Crystal  Case  Functional  Remark  Total spin magnetisation in charge state -1 [Bohr magnetons]  Shortest interatomic distance from the H atom to a bonded neighbour, Si, charge state -1 [Å]  Intrinsic atomic orbital (IAO) partial charge of H in charge state -1 [e]
O vacancy–H complex in the interface region of Al2O3 on 4H-SiC(0001)  0.8 Å deep in amorphous Al2O3 measured from interface 1, Al2O3 on the (0001) Si face of 4H-SiC  DFT-HSE06  one site in one model  0.00  1.491  -0.13